First-principles data

InGaZnO4 (R3m) with Mg on 25% of the Zn sites (3.1×10²¹ cm⁻³), crystal with Ga and Zn in separate layers, periodic array of neutral dopants, at the undoped r2SCAN lattice, no spin-orbit coupling by DFT (r2SCAN) (remark: not checked against measurements) => Ω_cell × rms electron–dopant matrix element M_kk′ for k and k′ 1.12 Å⁻¹ apart at 2.69 eV from the band edge 10 eV Å³
In-site-doped In2O3 (Ia-3) with [Zr]/([Zr] + [In]) = 3.12% (9.5×10²⁰ cm⁻³), periodically repeated neutral dopants, site with 6 O neighbors and point symmetry 2, r2SCAN lattice constants of the pristine host, no SOC by HSE06 on r2SCAN geometries (remark: not checked against measurements; another form is close in energy, and other methods may prefer it) => Ω_cell × rms electron–dopant matrix element M_kk′ for k and k′ 0.62 Å⁻¹ apart at 1.21 eV from the band edge 43 eV Å³